Task: estimate the transition-state theory on ωB97M-V//r²SCAN+rVV10 result for the reaction O-H* + CoCp(CO)2 → O-Co(CO)2* + CpH (CoCp(CO)2 = dicarbonyl(cyclopentadienyl)cobalt) at a full inhibitor layer of acetic acid (bound by AcOH + OH* → C2H3O2* + H2O; 0.7 per nm²) on methylated a-SiO2 representing SiOCH, with surface densities of 2.8 nm⁻² for Si-CH3 and 1.4 nm⁻² for OH (A = 1.45 nm², P = 10 Pa) (remark: not checked against measurements; one patch of a glass that a learned potential made; the slab may have a lower form; with estimated vibrations).
Answer: lg(r_net / s⁻¹) per site, competing pathways excluded, T = 150 °C -26.6, lg(r_net / s⁻¹) per site, competing pathways excluded, T = 250 °C -21.7 and lg(r_net / s⁻¹) per site, competing pathways excluded, T = 350 °C -18.3

Task: estimate the transition-state theory on r²SCAN+rVV10 result for the reaction [C6H6N]* + Ru(EtCp)2 → EtCp* + [C6H6N]Ru(EtCp) (Ru(EtCp)2 = bis(ethylcyclopentadienyl)ruthenium) at a full inhibitor layer of aniline (bound by aniline → C6H6N* + ½ H2; 5.4 per nm²), less one molecule per cell, on clean Cu(111) (A = 1.48 nm², P = 10 Pa) (remark: not checked against measurements; a higher saddle may lie on the way; a surface atom is drawn up, over an unknown barrier; an inhibitor lifts off the surface, over an unknown barrier; from a constrained structure, not a true saddle; the products lie above the transition state; with estimated vibrations).
Answer: lg(r_net / s⁻¹) per site, competing pathways excluded, T = 150 °C -44.1, lg(r_net / s⁻¹) per site, competing pathways excluded, T = 250 °C -35.1 and lg(r_net / s⁻¹) per site, competing pathways excluded, T = 350 °C -29.0